First-principles data

Task: estimate the DFT-r2SCAN result for MgPd$_{6}$In (Fm-3m).
Answer: volume 16 Å³/atom

Q: What does DD-RSH-CAM, as a correction to r²SCAN give for the (010) face of La$_{2}$W$_{3}$O$_{12}$ (C2/c)?
A: The ionisation energy by DD-RSH-CAM is 9.64 eV and the electron affinity by DD-RSH-CAM is 2.70 eV.

Task: estimate the DFT-r2SCAN result for Ba5In4Te4S7 (Imm2).
Answer: bulk modulus 34 GPa

Q: What does r²SCAN+rVV10 give for Hf$_{2}$MoO$_{6}$ (P-1)?
A: The largest atomic moment is 1.09 μB, the magnetisation is 0.00 T and the lead of parallel spins over the best other order is -2 meV per magnetic atom.

Q: What does r²SCAN+rVV10 give for ordered Mg$_{0.5}$Cd$_{0.5}$Se (P-4m2)?
A: The density is 4.50 g/cm³, the energy above competing phases is 14 meV/atom and the cohesive energy is 3.22 eV/atom.

Task: estimate the the study of adsorption in the RPA (on RPBE's orbitals and structures) result for the (0001) face of TaRu$_{7}$ (P-6m2).
Answer: energy of CO on one atom less that at its best other site, in the RPA -0.11 eV

Q: What does DFT-r2SCAN give for the (211) surface of Mo5Ge3 (I4/mcm)?
A: The surface energy is 1.9 J/m2.

Q: What does r²SCAN+U+rVV10 give for cubic BaTiO$_{3}$ (Pm-3m)?
A: The net magnetic moment is 0.0 μB/atom.

Task: estimate the RPBE result for the (001) face of stannite Cu$_{2}$CdSnSe$_{4}$ (I-42m).
Answer: ionization energy 4.9 eV

Q: What does r²SCAN+U give for BaNd$_{2}$CoO$_{5}$ (Immm)?
A: The density is 6.93 g/cm³ and the energy above competing phases is -28 meV/atom.

Q: What does r²SCAN+rVV10 give for CdGa$_{4}$As$_{4}$S (R3m)?
A: The bulk modulus is 72 GPa.

Q: What does DFT-r2SCAN give for LiCa4B3N6 (Im-3m)?
A: The density is 2.66 g/cm³, the energy above competing phases is -40 meV/atom and the cohesive energy is 5.43 eV/atom.
Measurements on it find a density of 2.615 g/cm³ (cubic, X-ray density).

Q: What does DFT-HSE06 give for Zn$_{2}$GaO$_{2}$N (Cmc2$_{1}$)?
A: The computed least direct gap is 2.36 eV, the computed band gap with spin-orbit coupling is 2.36 eV, the density is 5.81 g/cm³ and the energy above competing phases is 5 meV/atom.

Task: estimate the r²SCAN+rVV10 result for the (01-15) face of Al$_{2}$Hf$_{5}$N$_{3}$ (R-3m).
Answer: surface energy 2.1 J/m2

Task: estimate the DFT-PBEsol result for ZrSi$_{2}$ (Cmcm).
Answer: density 5.00 g/cm³, energy above competing phases -75 meV/atom and states at Fermi level 0.21 per eV per atom
Measurements on ZrSi2 (Cmcm) find a density of 4880 kg/m³ (orthorhombic).

Task: estimate the DFT-r2SCAN result for the (130) face of Os$_{2}$Ir (Cmcm) (slab: large).
Answer: adsorption energy of S by r2SCAN -2.60 eV

Task: estimate the DFT-r2SCAN result for Ca2HgN (P63/mmc).
Answer: volume 22 Å³/atom

Q: What does DFT-HSE06 give for Mg3CdS4 (R-3m)?
A: The computed least direct gap is 3.33 eV.

Task: estimate the DFT-r2SCAN result for TiSn2O6 (P42/mnm).
Answer: depth of the self-trapped hole's level 1.41 eV and hole self-trapping energy 0.31 eV

Q: What does HSE06 with spin-orbit coupling give for ordered ZnTe$_{0.25}$Se$_{0.75}$ (Pmm2)?
A: The excess of the least direct gap over the band gap by HSE06 with spin-orbit coupling is 0.00 eV and the narrowing of HSE06's band gap by spin-orbit coupling is 0.13 eV.

Q: What does a calculation of effective masses (r²SCAN on HSE06's structure, without spin-orbit coupling) give for wurtzite-derived Zn$_{2}$PN$_{3}$?
A: The distance from the electrons' edge to the other spin's is 0.00 eV, the electrons' distance to the next band at their edge is 1.98 eV, the holes' least distance to the next band, among the states near their edge is 0.03 eV, the hole mass in the lightest direction is 0.67 mₑ, the hole mass in the heaviest direction is 1.85 mₑ and the distance from the holes' edge to the other spin's is 0.00 eV.

Q: What does DFT-r2SCAN give for Fe$_{6}$CoSi (R-3m)?
A: The mean surface energy of the equilibrium shape is 2.501 J/m², the flatness of the equilibrium shape is 1.02, the elongation of the equilibrium shape is 1, the sphericity of the equilibrium shape is 0.97 and the formation energy of a 5 nm particle is 0.064 eV per atom.

Task: estimate the r²SCAN+rVV10, against HSE06's band edges result for H at an interstitial site (H$_{\mathrm{i}}$) in CdI2-type SiS$_{2}$ (P-3m1).
Answer: formation energy of interstitial H⁺ at the valence-band top -0.14 eV

Q: What does DFT-HSE06 give for K$_{2}$Gd$_{2}$Sb$_{2}$Se$_{9}$ (C2/m)?
A: The computed least direct gap is 1.62 eV and the computed band gap with spin-orbit coupling is 1.49 eV.

Q: What does DFT-r2SCAN give for the (110) face of Mg$_{3}$RhIn (Cmcm)?
A: The work function is 3.6 eV.

Q: What does DFT-r2SCAN give for HoFe4P2 (P42/mnm) (remark: 4f moments left out)?
A: The net magnetic moment is 1.5 μB/atom.

Q: What does r²SCANh give for Ca$_{7}$SnSi$_{8}$Te$_{8}$O$_{48}$ (P312)?
A: The computed band gap is 3.2 eV.

Task: estimate the DFT-PBEsol result for ZrNbNi$_{6}$ (P-6m2).
Answer: mean surface energy of the equilibrium shape 2.454 J/m², share of the equilibrium shape on its main form of face 36 %, flatness of the equilibrium shape 1.01, elongation of the equilibrium shape 1, sphericity of the equilibrium shape 0.95 and formation energy of a 5 nm particle -0.164 eV per atom

Task: estimate the DFT-r2SCAN result for ZrWN$_{2}$ (Pnma).
Answer: bulk modulus 302 GPa

Q: What does DFT-r2SCAN give for the (010) face of α-Sr$_{2}$V$_{2}$O$_{7}$?
A: The surface energy is 0.4 J/m2.

Q: What does r²SCAN+rVV10, against HSE06's band edges give for substitutional Tl on the Zn site (TlZn) in ordered Cd$_{0.2}$Zn$_{0.8}$Te (P3m1)?
A: The defect's donor level, below the conduction-band bottom is 1.06 eV, the defect's acceptor level, above the valence-band top is 0.80 eV and the defect's deepest level, from the nearer band edge is 0.80 eV.

Task: estimate the r²SCAN+rVV10 result for SrY$_{2}$Se$_{4}$ (Pnma).
Answer: density 5.01 g/cm³, energy above competing phases -34 meV/atom and cohesive energy 5.34 eV/atom
Experimentally, it has a density of 5 g/cm³ (CaFe2O4 type, X-ray density).